GaNi₃V₂ (Cmmm)
functional: r²SCAN
R at λ = 450 nm: 56 %
R at λ = 550 nm: 56 %
R at λ = 633 nm: 54 %
R at λ = 650 nm: 54 %

Y₆SbP₂S₃ (C2/m)
functional: r²SCAN
lightness (L*): 51
a* value: -2
CIE 1976 b* coordinate: -13
colour coordinate C* (CIELAB): 14

Sc₃Ge₂ (R3̄)
functional: r²SCAN
R at λ = 450 nm: 42 %
R at λ = 550 nm: 46 %
R at λ = 633 nm: 49 %
R at λ = 650 nm: 49 %

chromium potassium sulfate (KCr(SO₄)₂) (P3̄)
functional: r²SCAN+U
site-projected magnetic moment of Cr: 2.45 μB

AlZrHf (P6₃/mmc)
functional: r²SCAN
N(EF) with SOC: 0.86 per eV per atom
atomisation energy per atom including spin-orbit effects: 5.41 eV/atom

Cs3RbSc2Br9 (P-3m1)
functional: r²SCAN+rVV10
volume: 37.2 A^3/atom

Ga₂Mg₄Y (P4₂/mnm)
functional: r²SCAN
N_4d(EF) of Y in states/(eV·Y atom): 1.00
N_4s(EF) of Ga in states/(eV·Ga atom): 0.038
N_4p(EF) of Ga in states/(eV·Ga atom): 0.54

YFeSn2 (P-1)
functional: r²SCAN
average QTAIM charge of Y: 1.64 e
average QTAIM charge of Fe: -0.34 e
average QTAIM charge of Sn: -0.65 e